{"formula": "Rb4OICl", "sg": "Cmcm", "xc": "r²SCAN+rVV10", "formation energy [eV/atom]": -1.61}
{"formula": "Sr2Rh3PdSb4", "sg": "P-4m2", "xc": "r2SCAN meta-GGA", "mass per unit volume [g/cm3]": 7.98}